Simulation summary

| crystal | system | theory | remark | result |
|---|---|---|---|---|
| Ni(CO)3* on Al/Ni-terminated NiAl(110) | - | rev-vdW-DF2 | - | shortest Ni_ads–Ni_surf distance 2.43 Å; nearest-neighbour Ni_ads–Al_surf distance 2.48 Å; nearest-neighbour C_ads–Ni_surf distance 1.85 Å; maximum Ni-C bond length within the adsorbate 1.95 Å; maximum C-O bond length within the adsorbate 1.18 Å |
| Ni(tmeda)Cl2 adsorbed on Ni(111) | tmeda: tetramethylethylenediamine | rev-vdW-DF2 | some starts fell apart, so it may be short-lived | shortest Ni_ads–Ni_surf distance 2.73 Å; nearest-neighbour Cl_ads–Ni_surf distance 2.22 Å; maximum Ni-N bond length within the adsorbate 2.21 Å; d(C–N) in the adsorbate 1.48 Å; adsorbate C–C bond length 1.51 Å; maximum Ni-Cl bond length within the adsorbate 2.39 Å |